First-principles data

Q: What does r2SCAN on HSE06 geometries give for a Mg–vacancy defect pair (MgB–VB) in cubic boron nitride [F-43m] (charge -1, spin 1/2, about C1 symmetry, nucleus: N with 3 B at 1.48 to 1.51 Å, 2.8 Å from the atom with the most spin) (remark: the ground state is unsure)?
A: The ¹⁴N NQCC is -1.35 MHz and the atomic spin population (Voronoi partitioning) is 0.220 electrons.